{"compound": "gaseous Al(SiH3)Cl", "system": "name: chloro(silyl)aluminium", "method": "ωB97X-D3(BJ)", "ZPE correction [eV]": 0.701, "lowest harmonic vibrational frequency [cm-1]": 42, "maximum harmonic wavenumber ν̃_max [cm-1]": 2242}
{"compound": "gaseous Ru(CO)2(PMe3)⁺", "system": "doublet, cation of: dicarbonyl(trimethylphosphine)ruthenium", "method": "ωB97X-D3(BJ)", "ZPE correction [eV]": 3.604}